Computed values

1. N on O's site in a stack of monoclinic HfO2(001) between Ti3AlC(001) electrodes, 1.7 Å from the electrode's outer plane at interface 1, at a site bonded to 2 Hf + 1 Ti, 7.5×10¹³ per cm²: HSE06 hybrid DFT (remark: one site in one model; the defect moves or rebonds away from this site; run without spin) number of Bader electrons that the electrode gains from the defect -0.82, Bader charge of the N atom -2.04 e
2. Ru in P63/mmc, solute Sn on the (0001) surface, unreconstructed, with the A step (close-packed, with a square microfacet), on the vicinal (01-19) surface with terraces 10.5 Å wide on average, between A and B steps in turn, one Sn per 8.1 Å of step, with Sn in place of a top-layer Ru atom at the step's foot: DFT (PBEsol) (remark: converged only to about 0.04 eV) change in the work function from the clean surface's -0.06 eV
3. otherwise H-covered 4H-SiC(11-20), reaction Cl* + H* → HCl(g) (recombinative desorption) at two bonded surface atoms (Si-Cl and C-H), 1.07 nm² cell: rev-vdW-DF2//r2SCAN+rVV10 (remark: r2SCAN+rVV10 missed its lab check on barriers; no saddle was found) activation barrier 3.82 eV
4. In-Ga-O in the amorphous phase (In:Ga at. ratio 3:1), O atom (bonded to 4 In; 3.85 Å from the defect) at interstitial H (charge -1; as a hydroxyl; nearest metals In at 2.6 Å, In at 2.6 Å, In at 3.2 Å, Ga at 3.2 Å and In at 3.3 Å): LAK on r2SCAN geometries (remark: such values missed their lab check; a learned potential made the glass; it may ionize in a larger cell; metals trap two of the electrons, and in HSE06 such forms are almost never as stable as charge +1) quadrupole coupling C_Q of ¹⁷O 2.17 MHz